DFT results

| crystal | symmetry | system | functional | computed minimum direct band gap [eV] |
|---|---|---|---|---|
| rhombohedral SrAl$_{2}$B$_{2}$O$_{7}$ | R32 | lattice fixed to that of CaAl$_{2}$B$_{2}$O$_{7}$ | HSE06 | 6.632 |